Simulation summary

crystal	symmetry	functional	computed bandgap [eV]
monoclinic Ag2YSbSe4	P2/m	DFT-r2SCAN	0.2
trigonal InMn2K3Cl9	P-3m1	DFT-HSE06	0.3
RhPdSb4	P21/c	DFT-HSE06	0.0
monoclinic GdRbCl4	P2/c	DFT-HSE06	6.1
rhombohedral ordered NaSr0.5Ca0.5Cl3	R3	DFT-HSE06	6.9
orthorhombic Pd2S3	Cmcm	DFT-HSE06	1.1
trigonal BeBiCsCl6	P3	r2SCAN+rVV10	4.2
trigonal Nb3SeBr7	P3m1	DFT-HSE06	1.6
monoclinic PdTe5	P2/m	DFT-HSE06	0.0
HfCo3B2	P6/mmm	DFT-r2SCAN	0.0
SrPb2SnCl8	Pmmm	DFT-HSE06	3.9
monoclinic VTiCaO5	C2/c	DFT-HSE06	1.8